Task: estimate the PBEsol ΔSCF on r2SCAN+rVV10 geometries result for a Cl atom (bonded to Si; Cl-Si 2.03 Å; one of 4 alike) of intact adsorbed Si2Cl6 on amorphous Al2O3 surface at a coverage of 7.2 OH per nm² (θ = 0.90 nm⁻²) (remark: not checked against measurements; one small patch, and a learned potential made the glass; the surface is metastable, as it has a lower form; a bond of the surface opens).
Answer: ΔEB(Cl 2p3/2) relative to Si-bonded Cl in Si2Cl6 gas -1.69 eV

Task: estimate the a collision-limit estimate on r2SCAN-D4//PBE0-D3(BJ) result for the gas-phase reaction SeF → Se + F (remark: not checked against measurements).
Answer: common logarithm of an upper bound on the high-pressure-limit rate constant in s⁻¹ at 200 °C -22.0, common logarithm of an upper bound on the high-pressure-limit rate constant in s⁻¹ at 300 °C -15.5 and common logarithm of an upper bound on the high-pressure-limit rate constant in s⁻¹ at 400 °C -10.9

Q: What does r2SCAN on r2SCAN+rVV10 geometries give for a Cl atom (in ClHHfO; bonded to Hf) of the adsorbed product of the step (O)2HfCl2* + H2O → (O)2HfCl(OH)* + HCl (earlier: HfCl4 binds at O-H and loses Cl as HCl, then the grafted group loses Cl as HCl to another O-H) on hydroxylated (-111) surface of monoclinic HfO2 with 2.3 terminal and 2.3 bridging OH groups per nm² (θ = 0.76 nm⁻²) (remark: the product may have lower forms)?
A: The Cl Bader charge (ground state) is -0.67 e, the Bader atomic charge q(Cl) in the core-hole final state, hole charge counted is 0.10 e and the core-hole-induced increase in the adsorbate's Bader electron count (overestimates CT) is 0.24.

Q: What does r2SCAN+rVV10 give for SiHMe3 adsorbed on W(110), with half a layer of O in threefold hollows (2×1) (molecular adsorption, coverage 0.88 nm⁻²) (remark: not checked against measurements)?
A: The binding energy to the surface (negative if bound) is -0.91 eV.

Q: What does transition-state theory on HSE06-D3(BJ)//r2SCAN+rVV10 give for the reaction GeH4 → GeH3* + H* (opening one of the surface's Si-Si bonds) on Si(100)-2×1:Cl, with a single Cl on every dimer atom (1.18 nm² supercell, gas pressure 10 Pa) (remark: r2SCAN+rVV10 missed its lab check on sticking probabilities; an approximate top, which may be no true saddle; the product can fall back, so it assumes a further step that takes 1 s)?
A: The lg(r_net / s⁻¹) per site, competing pathways excluded, T = 150 °C is -20.9, the lg(r_net / s⁻¹) per site, competing pathways excluded, T = 250 °C is -16.5, the lg(r_net / s⁻¹) per site, competing pathways excluded, T = 350 °C is -14.2 and the lg(r_net / s⁻¹) per site, competing pathways excluded, T = 450 °C is -13.7.

Q: What does PBE0-D3(BJ)//ωB97X-D3(BJ) give for gaseous MoH2Cl3⁺ (triplet, rearranged, cation of: trichlorodihydridomolybdenum) (remark: the singlet is spin-contaminated, so the true gap is probably about twice this)?
A: The S–T gap E_singlet − E_triplet (without ZPVE) is 0.30 eV.

Task: estimate the r2SCAN meta-GGA result for an In atom (bonded to 5 O; 3.15 Å from the defect) at interstitial H (charge -1; as H on metal; nearest metals Zn at 1.8 Å, In at 1.9 Å, Ga at 2.9 Å, Zn at 3.1 Å and In at 3.1 Å) in amorphous mixed oxide of indium, gallium and zinc in the atomic proportions 3:2:1 (remark: not checked against measurements; a learned potential made the glass; usually not the lowest form at this charge; without the cell's charged background, about 0.2 eV higher per unit of positive charge; with the core hole its sign may differ).
Answer: initial-state contribution to the In 1s binding energy shift from the average over In atoms in the defect-free film 0.12 eV and In 1s binding energy shift without final-state effects, relative to the same atom in the absence of the defect -0.10 eV

Q: What does one-shot HSE06 on r2SCAN+rVV10 orbitals and geometries give for a free-standing (111) film of 8 cation layers cut from monoclinic (P21/c) ZrO2 (with 4 H2O taken up on each face per 49 Å² cell) (remark: not checked against measurements; sensitive to the arrangement of H; the k-mesh can miss a band edge)?
A: The two-surface average ionization energy (IE) is 7.15 eV, the mean of the top- and bottom-surface EAs is 1.77 eV and the calculated energy band gap (counting any surface states) is 5.38 eV.

Task: estimate the PBEsol + transition-state theory with r2SCAN vibrations result for ZrSi2 (Cmcm) (0.2 at.% excess Si) (remark: the same calculation in r2SCAN missed its lab check on diffusion in compounds; a lower path may exist).
Answer: Ea of the net-transport (non-tracer) diffusivity of Si along b at 300 °C 3.50 eV, log₁₀(Db / cm² s⁻¹) for net Si transport at 100 °C (non-tracer) -46.2, log₁₀(Db / cm² s⁻¹) for net Si transport at 300 °C (non-tracer) -29.8 and log₁₀(Db / cm² s⁻¹) for net Si transport at 400 °C (non-tracer) -25.2

Q: What does ωB97M-V//ωB97X-D3(BJ) give for the gas-phase dissociative electron attachment e⁻ + CoMe(CO)4 → Co(CO)4⁻ + CH3 (remark: not checked against measurements; far from the other functionals; the double hybrid and the other functionals disagree)?
A: The 0 K thermochemical threshold energy is -0.67 eV.

Q: What does one-shot HSE06 on r2SCAN+rVV10 orbitals and geometries give for a (10-10)-cut slab of B4 (wurtzite, P63mc) AlN with 6 cationic layers and vacuum on both sides (double-sided adsorption, 3 H2O per side per (2×1) cell of 31 Å²) (remark: this method missed its lab check; some molecules are loosely bound and turn easily; sensitive to the arrangement of H; the k-mesh can miss a band edge)?
A: The ionisation energy from the bulk band edge (mean of both faces) is 7.02 eV.

Task: estimate the r2SCAN on HSE06 geometries result for the C_O–Mg_Si complex in quartz (silicon(IV) oxide) (P3221) (q = 0, S = 1, approximate C1 symmetry) (remark: the ground state is unsure).
Answer: integrated spin density summed over all C sites 1.57 electrons, integrated spin density summed over all Mg sites 0.01 electrons, integrated spin density summed over all O sites 0.32 electrons and integrated spin density summed over all Si sites 0.10 electrons

Q: What does r2SCAN meta-GGA give for an O atom (neighbours Ga at 1.83 Å (which has 4 O), Zn at 1.91 Å (4 O), In at 2.16 Å (5 O); 2.75 Å from the defect) at an O vacancy holding two H (charge +1; as two H on metals; the missing O was bonded to 1 In, 1 Ga and 2 Zn; nearest metals Ga at 1.7 Å, Zn at 1.9 Å, Zn at 2.3 Å, In at 2.8 Å and Zn at 3.5 Å) in amorphous In-Ga-Zn oxide (In:Ga:Zn = 1:3:2) (remark: a learned potential made the glass; this form is never the stable one in HSE06)?
A: The isotropic component of the ¹⁷O hyperfine tensor is -8.3 MHz, the principal value of A(¹⁷O) with the smallest magnitude is -4.0 MHz, the intermediate-magnitude ¹⁷O A-tensor principal component is -4.1 MHz and the ¹⁷O hyperfine tensor eigenvalue of greatest magnitude is -16.7 MHz.

Task: estimate the rev-vdW-DF2 result for a stack of two oppositely oriented SnSe2 monolayers in the AbC CbA arrangement (biaxially strained by +2%, stacking written from the bottom layer up, anion sites capitalized) (remark: not checked against measurements; sensitive to the choice of valence shells).
Answer: stacking energy ΔE_stack relative to the AbC AcB registry 125.40 meV per unit cell and d_int (distance between the layers' facing atomic planes) 3.824 Å

Task: estimate the ωB97M-V//ωB97X-D3(BJ) result for the gas-phase dissociation AlH3(OH2)⁺ → AlH3⁺ + H2O (remark: not checked against measurements).
Answer: ΔE of dissociation at 0 K 2.09 eV

Task: estimate the r2SCAN meta-GGA result for a Ga atom (bonded to 4 O; 2.71 Å from the defect) at an O vacancy holding one H (charge +1; as H on metal; the missing O was bonded to 3 Ga; nearest metals Ga at 1.6 Å, Ga at 2.1 Å, Ga at 2.7 Å, Ga at 2.8 Å and In at 3.3 Å) in a-InGaZnO4 (cooling rate 3 K/ps) (remark: such values missed their lab check; a learned potential made the glass; includes a lasting rearrangement of the glass).
Answer: ⁷¹Ga quadrupole coupling C_Q (eQV_zz/h) 17.1 MHz and asymmetry parameter η of the electric field gradient tensor 0.87